Simulation summary

trigonal Ga2TeSe in P-3m1, No. 164, under biaxial strain of +1.2% in the (0001) plane by PET-OMAD-S+D3(BJ) (machine-learned potential) => energy relative to the unstrained cell 2.328 meV/atom, mean in-plane stress, positive in tension 1.191 GPa
trigonal Al2FeF9 in P-3m1, No. 164, under biaxial strain of -2% in the (0001) plane by DFT (PBE) (remark: doubtful) => energy relative to the unstrained cell 6.086 meV/atom
monoclinic GaIn3Sc2N6 in Cm, No. 8, under biaxial strain of -1.2% in the (001) plane by PET-MAD-S 1.6 (machine-learned potential) => energy relative to the unstrained cell 3.858 meV/atom, mean in-plane stress, positive in tension -4.498 GPa
Li2NiMn3O8 in R-3m, +1% biaxial strain in the (0001) plane, other dimensions held by LDA+U (remark: not the ground state; doubtful: it includes the strain energy of another functional's geometry) => energy relative to the unstrained cell 9.325 meV/atom
monoclinic GeSi3O8 in P2/m, No. 10, uniaxial [100] strain of -3.6% by DFT (PBE) => energy relative to the unstrained cell 9.766 meV/atom, uniaxial stress, positive in tension -10.07 GPa
rhombohedral Hg2PI in R3m, No. 160, uniaxial [11-20] strain of -1.2% by PBE+D3(BJ) => energy relative to the unstrained cell 0.347 meV/atom, uniaxial stress, positive in tension -0.371 GPa
SrSi2 in P4132, -3% biaxial strain in the (111) plane by DFT (r2SCAN) => energy relative to the unstrained cell 20.98 meV/atom, mean in-plane stress, positive in tension -4.994 GPa
Ti2CuAl in P4/mmm, +5.4% shear strain between [001] and [110] by EAM (force field) => energy relative to the unstrained cell 6.681 meV/atom, shear stress 2.480 GPa
monoclinic RuTaO4 in P2_1/c, No. 14, uniaxial [001] strain of +1.2% by MACE-MPA-0 (machine-learned potential) => energy relative to the unstrained cell 1.245 meV/atom, uniaxial stress, positive in tension 3.168 GPa
tetragonal ZnPtSeTe in P4/mmm, No. 123, uniaxial [110] strain of -2.4% by PET-MAD-S 1.6 (machine-learned potential) => energy relative to the unstrained cell 6.830 meV/atom, uniaxial stress, positive in tension -4.595 GPa
InGa4YN6 in P3m1, -1.5% biaxial strain in the (0001) plane by PET-OMat-S (machine-learned potential) => energy relative to the unstrained cell 5.334 meV/atom, mean in-plane stress, positive in tension -4.296 GPa
tetragonal W2SrBaO8 in I-4, No. 82, under biaxial strain of +2.25% in the (001) plane by PET-OMat-S (machine-learned potential) => energy relative to the unstrained cell 5.320 meV/atom, mean in-plane stress, positive in tension 2.180 GPa
ScTaO4 in P21, +0.5% uniaxial strain along [100] by PET-MAD-S 1.6 (machine-learned potential) => energy relative to the unstrained cell 0.226 meV/atom, uniaxial stress, positive in tension 1.336 GPa
CuAu-ordered GaAlN2 in P-4m2, No. 115, under biaxial strain of -1% in the (001) plane by DFT-LDA => energy relative to the unstrained cell 2.022 meV/atom, mean in-plane stress, positive in tension -2.853 GPa
magnesium oxide, under biaxial strain of +1.6% in the (111) plane, other dimensions fixed by rigid-ion Morse (force field) => energy relative to the unstrained cell 5.926 meV/atom, mean in-plane stress, positive in tension 5.994 GPa
W2Se3Te, two-dimensional crystal, uniaxially strained in-plane by +3%, normal to a shortest lattice vector by PET-OMat-S (machine-learned potential) => energy relative to the unstrained cell 8.531 meV/atom, uniaxial stress, positive in tension 2.732 N/m